PW91 run on (110) chalcopyrite CuGaSe₂ surface (I4̄2d, no. 122), slab thickness = 4.0 Å finished: E_vac − E_CBM = 3.53 eV [experiment: CuGaSe2 (I-42d): electron affinity = 4 eV]